First-principles data

Calculations on CrNiB<sub>8</sub> [C2/m] with GGA-PBEsol yield a volume of 7.5 Å³ per atom.

Calculations on Ni<sub>2</sub>CuSn [F-43m] (external pressure of 6 GPa) with DFT-LDA yield a density of states within about 0.2 eV of the Fermi level of 0.545 states/eV per atom and a mean Fermi velocity of 6.258 10⁵ m/s.

Calculations on Ag<sub>2</sub>CuAl [P3m1] (+0.8% uniaxial deformation along [11-20]) with PET-MAD-S 1.6 (machine-learned potential) yield a volume of 15.5 Å³ per atom.

Calculations on ordered GaSe<sub>0.75</sub>S<sub>0.25</sub> [P3m1] (applied [11-20]–[0001] shear of +1.8%) with HSE06@PBE yield a theoretical band gap of 1.64 eV.

With GGA-PBE, we obtain for InGaZnO<sub>4</sub> [R3m] (-3% uniaxial deformation along [0001]) (remark: doubtful) a hole mass (harmonic mean over directions) of 1.803 m_e.

Calculations on TaMo<sub>3</sub>S<sub>8</sub> [P-6m2] with optB88-vdW yield a density of states within about 0.4 eV of the Fermi level of 0.174 states/eV per atom.

Calculations on GdYN<sub>2</sub> [P-6m2] with AM05+U yield a largest spin moment on one atom of 6.876 μB.

With GGA-PBEsol, we obtain for B2NAs [R3m] a volume of 9.7 Å³ per atom.